{"formula": "ordered Hg₀.₅Zn₀.₅S", "sg": "#156", "case": "(112̄0)-oriented surface, film thickness 7.9 Å", "xc": "LDA", "CBM depth below vacuum [eV]": 4.15}
{"formula": "ordered Sb₂Se₁.₅Te₁.₅", "sg": "#12", "case": "(010)-oriented surface, film thickness 8.3 Å", "xc": "r2SCAN+D3(BJ)", "CBM depth below vacuum [eV]": 4.11}
{"formula": "rock-salt lead monoselenide", "sg": "#225", "case": "(110)-oriented surface, film thickness 4.4 Å", "experimental value": "PbSe (Fm-3m): electron affinity 4.2 eV", "xc": "LDA", "CBM depth below vacuum [eV]": 3.60}
{"formula": "NaSi₂N₃", "sg": "#36", "case": "(110)-oriented surface, film thickness 4.8 Å", "xc": "PBE", "CBM depth below vacuum [eV]": 1.35}
{"formula": "CuBiSeO", "sg": "#129", "case": "(100)-oriented surface, film thickness 3.9 Å", "xc": "PBEsol", "CBM depth below vacuum [eV]": 3.44}
{"formula": "Janus SnSSe", "sg": "#156", "case": "freestanding sheet, 3 monolayers", "xc": "PBEsol+D3", "remark": "doubtful", "CBM depth below vacuum [eV]": 5.04}
{"formula": "BiSbTe₃", "sg": "#160", "case": "freestanding sheet, 2 monolayers", "xc": "PBE+D3(BJ)", "remark": "doubtful", "CBM depth below vacuum [eV]": 4.38}
{"formula": "ditantalum pentoxide (Ta₂O₅)", "sg": "#65", "case": "(010)-oriented surface, film thickness 13.0 Å", "experimental value": "Ta2O5 (phase not stated): electron affinity 3.3 eV", "xc": "PBEsol", "CBM depth below vacuum [eV]": 4.75}